First-principles data

Formula  Space group  Functional  E$_{f}$ [eV/atom]
BaSrHfNbO6  F-43m  r2SCAN  -3.33
Mo3S8  P3m1  r2SCAN+rVV10  -0.77
YTiSiH  P4/nmm  r2SCAN  -0.78
Zr$_{8}$ON$_{8}$  #160  r2SCAN  -2.02